{"formula": "aluminium phosphide", "sg": "Pbam, No. 55", "xc": "r2SCAN meta-GGA", "G [GPa]": 47, "Young modulus [GPa]": 120}